At the scalar-relativistic PBE0 level, an isolated pair of neutral F and K atoms (lowest electronic state found, classical scattering by the repulsive part of the potential, by centre-of-mass energy) (remark: not checked against measurements) shows an elastic momentum-transfer cross section Q_m at 100 eV of 2.22 Å², an elastic momentum-transfer cross section Q_m at 300 eV of 1.28 Å², an elastic momentum-transfer cross section Q_m at 1000 eV of 0.594 Å² and an elastic momentum-transfer cross section Q_m at 3000 eV of 0.236 Å².

At the scalar-relativistic CCSD(T) level, a two-atom system of uncharged Kr and I in free space (lowest electronic state found, classical scattering, repulsive part of the potential, vs. center-of-mass energy) (remark: not checked against measurements) shows an elastic momentum-transfer cross section Q_m at 100 eV of 5.70 Å², an elastic momentum-transfer cross section Q_m at 300 eV of 3.44 Å², an elastic momentum-transfer cross section Q_m at 1000 eV of 1.85 Å² and an elastic momentum-transfer cross section Q_m at 3000 eV of 0.966 Å².

According to scalar-relativistic r2SCAN, a two-atom system of uncharged Kr and Sn in free space (lowest electronic state found, classical scattering, repulsive part of the potential, vs. center-of-mass energy) (remark: not checked against measurements) has an elastic momentum-transfer cross section Q_m at 100 eV of 5.24 Å², an elastic momentum-transfer cross section Q_m at 300 eV of 3.21 Å², an elastic momentum-transfer cross section Q_m at 1000 eV of 1.79 Å² and an elastic momentum-transfer cross section Q_m at 3000 eV of 0.931 Å².

According to scalar-relativistic LDA, a two-atom system of uncharged O and Sr in free space (lowest electronic state found, classical scattering, repulsive part of the potential, vs. center-of-mass energy) (remark: not checked against measurements) has an elastic momentum-transfer cross section Q_m at 100 eV of 2.58 Å², an elastic momentum-transfer cross section Q_m at 300 eV of 1.59 Å², an elastic momentum-transfer cross section Q_m at 1000 eV of 0.766 Å² and an elastic momentum-transfer cross section Q_m at 3000 eV of 0.340 Å².